Simulation summary

[RPBE] one adsorbed Au atom on an Co(0001) substrate: closest Co separation at the diffusion saddle point (lowest-barrier hop) = 2.54 Å, Δz from the clean surface's topmost atom, at the saddle point of the hop with the lowest activation energy = 2.17 Å, Bader charge in the transition state (TS) of the easiest hop = -0.33 e, abs(μ_spin) on the adatom (Hirshfeld, easiest-hop saddle) = 0.09 Bohr magnetons